Calculations on Rh replacing Si in 4H-SiC (P6$_3$mc, No. 186) (4H, hexagonal silicon site, +1 charge state, defect density 1e20 cm⁻³, electron-phonon scattering neglected) with PBEsol (partly with r2SCAN force constants) + T-matrix and Boltzmann transport (remark: the same calculation in r2SCAN missed its lab check on dopants that give free carriers; the defect's scattering is probably a little low; from a small supercell, whose images affect the defect strongly) yield a mean phonon-defect scattering rate from the force-constant change alone (2 THz) of 0.075 ns⁻¹, a mean phonon-defect scattering rate from the force-constant change alone (3 THz) of 0.41 ns⁻¹, a mean phonon-defect scattering rate from the force-constant change alone (4 THz) of 1.5 ns⁻¹, a mean phonon-defect scattering rate from the force-constant change alone (6 THz) of 22 ns⁻¹, a mean phonon-defect scattering rate from the force-constant change alone (8 THz) of 110 ns⁻¹ and a mean phonon-defect scattering rate from the force-constant change alone (12 THz) of 61 ns⁻¹.